DFT results

Within r2SCAN+rVV10 with HSE06 band edges, TiW(100) [bcc (100)] deposited on SiO₂(001) (P4₁2₁2) (remark: this method failed a lab check: a barrier's change between two metals on one substrate) is found to have an n-type SBH of 2.99 eV and a p-type SBH of 4.57 eV. Pm-3m TaIr3(111) on P63mc AlN(11-20) was studied in r2SCAN+rVV10 with HSE06 band edges (remark: this method failed a lab check: a barrier's change between two metals on one substrate), where its n-type SBH equals 3.09 eV and its p-type SBH equals 2.55 eV. Within r2SCAN+rVV10 with HSE06 band edges, FeAl₃Si₂(001) deposited on Zn₂SnO₄(001) [spinel (100)] (remark: this method failed a lab check: a barrier's change between two metals on one substrate) is found to have an n-type SBH of -0.111 eV and a p-type SBH of 2.93 eV. Within r2SCAN with HSE06 band edges, a TiGe₂ contact on CdSe(10-10) (remark: this method failed a lab check: a barrier's change between two contacts on one III–V crystal; this method failed a lab check: a barrier's change between two nitrides or other such compounds on Si or Ge) is found to have an n-type SBH of -0.165 eV and a p-type SBH of 1.58 eV.